DFT results

glassy InGaZnO4, O atom (bonded to 2 In, 1 Ga and 1 Zn at 1.89 to 2.20 Å), non-defective cell, melt-quench realization 4 / HSE06 on r2SCAN geometries (remark: such values missed their lab check; a learned potential made the glass) / ¹⁷O QCC (C_Q): 2.40 MHz